Calculated properties

Pd₅Ag₂Bi [C2/m, no. 12] | HISS | electronic density of states near the Fermi level (within about 0.4 eV) 0.262 states/eV per atom
HfZr₂N₃ [P2₁/m, no. 11] | rMS-RPBEl | electronic density of states near the Fermi level (within about 0.4 eV) 0.311 states/eV per atom
PdCuSn₄ [Fmmm, no. 69] | LDA | electronic density of states near the Fermi level (within about 0.4 eV) 0.410 states/eV per atom
Ba₂Ir₂BGe₂ [C2/m, no. 12], B_Ir[0], 28-atom cell | rev-vdW-DF2 | electronic density of states near the Fermi level (within about 0.4 eV) 0.339 states/eV per atom